SG4 run on NaIrTe2 in P-3m1, trigonal finished: lowest zone-center optical phonon frequency (negative if imaginary) = 112.0 1/cm
DD-RSH-CAM run on Pb3CdSe4 in C2/m finished: computed band-gap energy = 1.2 eV
r2SCAN+rVV10 run on NbTiSi in I4/mmm, tetragonal finished: DOS near EF (about ±0.2 eV) = 0.594 states/eV per atom
PET-MAD-S 1.6 (machine-learned potential) run on In4S3 in R-3m, rhombohedral finished: C44 = 21.49 GPa, Poisson's ratio (Voigt–Reuss–Hill average) = 0.298, polycrystalline P-wave velocity = 3.469 km s⁻¹, transverse sound velocity vt of the polycrystalline aggregate = 1.860 km s⁻¹, ΘD (elastic) = 214.4 K
r2SCAN meta-GGA run on B3 MgS finished: highest Gamma-point phonon wavenumber of the calculated cell = 346.5 1/cm
r2SCAN meta-GGA run on Ga4GeP2Se in I-42m finished: harmonic mean of the directional hole effective masses = 0.197 m_e
DFT (PBEsol) run on Na2TlInBr4 in P2/m, monoclinic (remark: doubtful) finished: electron effective mass m* = 0.54 m_e
DFT-LDA run on LaCuIn2Si in Imm2 finished: DOS near EF (about ±0.2 eV) = 0.512 states/eV per atom
HSE06+D3 run on HfZr2SeS5 in Cm, monoclinic finished: computed band-gap energy = 1.7 eV
SG4 run on CoNi2Cu3Zn3Al3 in Cmm2, orthorhombic finished: mean atomic volume = 12 Å3/atom
OFR2 run on Ta2CN in Cmc2_1, orthorhombic finished: ΔHf = -0.9 eV atom⁻¹
HSE06 hybrid DFT run on TaZn2 in I4/mmm, tetragonal finished: K0 = 133 GPa